Simulation summary

When the (112) surface of CuAu-ordered GaSb0.5As0.5 (P-4m2) (Ga2SbAs-terminated, with Ga2SbAs beneath, from the bulk band edges) is calculated with r2SCAN+rVV10, the ionization potential (IP) is 4.75 eV.
We ran DFT-HSE06 on the (01-12) surface of ZnGeF6 (R-3) (ending in F over 2 F, from the bulk band edges) and found that its ionization potential (IP) is 12.06 eV.
We ran r2SCAN+U on the (0001) surface of CaMnTeO6 (P312) (terminated by half a layer of Ca, with 3 O beneath, from the bulk band edges) and found that its ionization potential (IP) is 5.30 eV.
When the (001) surface of C18H10Cl8CuF4N2S2 (P-1) (terminated by Cl (out of CCl), with H, H (out of CH), CuC (out of CuC2), C (out of CH), N and C beneath, from the bulk band edges) is calculated with DFT-HSE06, the ionization potential (IP) is 7.15 eV.